First-principles data

polar orthorhombic (Pca21) HfO2 with La on 3.12% of the cation sites and V on 3.12% of the cation sites, stress-free, one quasi-random Hf30LaVO64 cell, single domain, axis 1 the long one and 3 along the polarization as counted from fluorite by r2SCAN meta-GGA (remark: not checked against measurements) -> piezoelectric constant d33 -2.1 pm/V, piezoelectric constant d31 -8.6 pm/V, piezoelectric constant d32 -1.3 pm/V, piezoelectric constant d15 -8.2 pm/V, piezoelectric constant d24 7.0 pm/V, piezoelectric constant d33,f of a clamped film (along c) -4.34 pm/V
polar orthorhombic (space group No. 29) Hf0.5Zr0.5O2 co-substituted with Gd (6.25% of cation sites) and Ge (3.12% of cation sites) plus compensating O-site vacancies (1.56% of O sites), stress-free, one Zr15Hf14Gd2GeO63 SQS, monodomain, 1 = long axis, 3 = polarization direction with fluorite as the nonpolar reference by r2SCAN meta-GGA (remark: not checked against measurements; functionals disagree widely) -> piezoelectric constant d33 -0.7 pm/V, piezoelectric constant d33,f of a clamped film (along c) -2.28 pm/V
polar Pca2₁ phase of Hf0.75Zr0.25O2 with 6.25 cat.% Ba and compensating vacancies on 3.12% of O sites, stress-free, one Hf23Zr7Ba2O62 SQS, monodomain, 1 = long axis, 3 = polarization direction with fluorite as the nonpolar reference by DFT (PBEsol) (remark: not checked against measurements) -> piezoelectric constant d33 -2.6 pm/V, piezoelectric constant d31 -2.1 pm/V, piezoelectric constant d32 -4.1 pm/V, piezoelectric constant d15 -4.1 pm/V, piezoelectric constant d24 5.9 pm/V, piezoelectric constant d33,f of a clamped film (along c) -4.59 pm/V
polar Pca2₁ phase of HfO2 with 6.25 cat.% La and compensating vacancies on 1.56% of O sites, the La filling adjacent cation planes perpendicular to b in turn, fully relaxed (zero stress), Hf30La2O63 supercell, single ferroelectric domain, Voigt axes 1 ∥ long lattice vector and 3 ∥ P counted from fluorite by HSE06 hybrid DFT (remark: not checked against measurements) -> piezoelectric constant d33 -2.3 pm/V, piezoelectric constant d31 -6.1 pm/V, piezoelectric constant d32 -1.3 pm/V, piezoelectric constant d15 -6.8 pm/V, piezoelectric constant d24 4.7 pm/V, piezoelectric constant d33,f of a clamped film (along c) -4.12 pm/V
polar Pca2₁ phase of Hf0.5Zr0.5O2 with 6.25 cat.% Al and H on 3.12% of anion sites, stress-free, one Hf15Zr15Al2O62H2 SQS, monodomain, 1 = long axis, 3 = polarization direction with fluorite as the nonpolar reference by HSE06 hybrid DFT (remark: not checked against measurements) -> piezoelectric constant d33 -1.9 pm/V, piezoelectric constant d31 -4.6 pm/V, piezoelectric constant d32 -1.5 pm/V, piezoelectric constant d15 -5.0 pm/V, piezoelectric constant d24 8.0 pm/V, piezoelectric constant d33,f of a clamped film (along c) -3.52 pm/V
wurtzite AlN with Ca on 25% of the cation sites and Sn on 25% of the cation sites, stress-free, one quasi-random Al24Ca12Sn12N48 cell, single domain by r2SCAN meta-GGA (remark: the same calculation in r2SCAN+rVV10 missed its lab check) -> piezoelectric constant d33 11.6 pm/V, piezoelectric constant d31 -5.0 pm/V, piezoelectric constant d15 -5.2 pm/V, piezoelectric constant d33,f of a clamped film (along c) 7.07 pm/V
wz-ZnS with a cation-site Ca concentration of 41.7%, unstressed single-domain crystal, disorder represented by a single Zn28Ca20S48 quasirandom cell by r2SCAN+rVV10 (remark: not checked against measurements; uncertain, as one strain is very soft) -> piezoelectric constant d33 48.4 pm/V, piezoelectric constant d31 -22.0 pm/V, piezoelectric constant d15 -6.0 pm/V
polar orthorhombic (Pca21) Hf0.25Zr0.75O2 with Ti on 3.12% of the cation sites, stress-free, one Zr24Hf7TiO64 SQS, monodomain, 1 = long axis, 3 = polarization direction with fluorite as the nonpolar reference by r2SCAN+rVV10 (remark: not checked against measurements) -> piezoelectric constant d33 -2.7 pm/V, piezoelectric constant d31 -4.0 pm/V, piezoelectric constant d32 -3.0 pm/V, piezoelectric constant d15 -4.1 pm/V, piezoelectric constant d24 7.9 pm/V, piezoelectric constant d33,f of a clamped film (along c) -4.70 pm/V
HfO2:(Al,Mo) in the polar Pca2₁ phase, on 12.5% and 6.25% of cation sites respectively, stress-free, one Hf26Al4Mo2O64 SQS, monodomain, 1 = long axis, 3 = polarization direction with fluorite as the nonpolar reference by r2SCAN+rVV10 (remark: not checked against measurements; uncertain, as one strain is very soft) -> piezoelectric constant d33 -2.8 pm/V, piezoelectric constant d31 -11.8 pm/V, piezoelectric constant d32 -2.0 pm/V, piezoelectric constant d15 -12.4 pm/V, piezoelectric constant d24 6.9 pm/V
anion-doped polar o-Hf0.5Zr0.5O2 with 3.12% of the anion sites occupied by C and 3.12% of the O sites vacant as charge compensation, stress-free, one Hf16Zr16C2O60 SQS, monodomain, 1 = long axis, 3 = polarization direction with fluorite as the nonpolar reference by DFT (PBEsol) (remark: not checked against measurements) -> piezoelectric constant d33 -0.9 pm/V, piezoelectric constant d31 -1.0 pm/V, piezoelectric constant d32 -2.0 pm/V, piezoelectric constant d15 -0.3 pm/V, piezoelectric constant d24 12.4 pm/V, piezoelectric constant d33,f of a clamped film (along c) -1.94 pm/V
polar Pca2₁ phase of Hf0.25Zr0.75O2 with 6.25 cat.% Mg and compensating vacancies on 3.12% of O sites, stress-free, one Zr23Hf7Mg2O62 SQS, monodomain, 1 = long axis, 3 = polarization direction with fluorite as the nonpolar reference by DFT-LDA (remark: not checked against measurements) -> piezoelectric constant d33 -1.7 pm/V, piezoelectric constant d31 2.3 pm/V, piezoelectric constant d32 -3.0 pm/V, piezoelectric constant d15 1.9 pm/V, piezoelectric constant d24 12.1 pm/V, piezoelectric constant d33,f of a clamped film (along c) -2.07 pm/V
polar Pca2₁ phase of ZrO2 with 3.12 cat.% Al and H on 1.56% of anion sites, stress-free, one Zr31AlO63H SQS, monodomain, 1 = long axis, 3 = polarization direction with fluorite as the nonpolar reference by HSE06 hybrid DFT (remark: not checked against measurements) -> piezoelectric constant d33 -2.1 pm/V, piezoelectric constant d31 -4.7 pm/V, piezoelectric constant d32 -2.4 pm/V, piezoelectric constant d15 -4.8 pm/V, piezoelectric constant d24 7.5 pm/V, piezoelectric constant d33,f of a clamped film (along c) -4.07 pm/V
polar orthorhombic (Pca21) HfO2 with Y on 12.5% of the cation sites and W on 6.25% of the cation sites, stress-free, one quasi-random Hf26Y4W2O64 cell, single domain, axis 1 the long one and 3 along the polarization as counted from fluorite by HSE06 hybrid DFT (remark: not checked against measurements) -> piezoelectric constant d33 -2.3 pm/V, piezoelectric constant d31 -7.5 pm/V, piezoelectric constant d32 -1.2 pm/V, piezoelectric constant d15 -6.0 pm/V, piezoelectric constant d24 4.5 pm/V, piezoelectric constant d33,f of a clamped film (along c) -4.26 pm/V
polar orthorhombic (Pca21) Hf0.5Zr0.5O2 with Y on 12.5% of the cation sites and Mo on 6.25% of the cation sites, stress-free, one quasi-random Hf13Zr13Y4Mo2O64 cell, single domain, axis 1 the long one and 3 along the polarization as counted from fluorite by r2SCAN+rVV10 (remark: not checked against measurements) -> piezoelectric constant d33 -3.2 pm/V, piezoelectric constant d31 -5.0 pm/V, piezoelectric constant d32 -2.3 pm/V, piezoelectric constant d15 -4.1 pm/V, piezoelectric constant d24 8.4 pm/V, piezoelectric constant d33,f of a clamped film (along c) -5.28 pm/V
polar orthorhombic (Pca21) HfO2 with Ho on 12.5% of the cation sites and compensating vacancies on 3.12% of the O sites, stress-free, one quasi-random Hf28Ho4O62 cell, single domain, axis 1 the long one and 3 along the polarization as counted from fluorite by DFT-LDA (remark: not checked against measurements) -> piezoelectric constant d33 -1.8 pm/V, piezoelectric constant d31 3.3 pm/V, piezoelectric constant d32 -3.2 pm/V, piezoelectric constant d15 5.4 pm/V, piezoelectric constant d24 10.6 pm/V, piezoelectric constant d33,f of a clamped film (along c) -1.84 pm/V
polar orthorhombic (Pca21) HfO2 with Ca on 6.25% of the cation sites and Ta on 12.5% of the cation sites, stress-free, one quasi-random Hf26Ta4Ca2O64 cell, single domain, axis 1 the long one and 3 along the polarization as counted from fluorite by r2SCAN+rVV10 (remark: not checked against measurements; the atoms moved further after the cell was relaxed, which leaves some stress) -> piezoelectric constant d33 -2.6 pm/V, piezoelectric constant d31 -3.3 pm/V, piezoelectric constant d32 -1.8 pm/V, piezoelectric constant d15 -1.9 pm/V, piezoelectric constant d24 8.3 pm/V, piezoelectric constant d33,f of a clamped film (along c) -4.18 pm/V